DFT results

Formula	Space group	Method	Remark	ΔEf [eV per atom]
hafnium tungsten iridium oxide HfWIr₂O₈	Pmmm	r²SCAN+rVV10	doubtful: it includes the strain energy of another functional's geometry	-1.94
Mg₂SnZn₃S₃Se₃	P31m	r²SCAN+D3(BJ)-ATM	doubtful: it includes the strain energy of another functional's geometry	-0.92
HfZrTi2Si4	Pm	DFT (PBEsol)	doubtful: it includes the strain energy of another functional's geometry	-0.88
ordered Hf₀.₈Ti₀.₂N	R3̄m	DFT-LDA	doubtful: it includes the strain energy of another functional's geometry	-2.38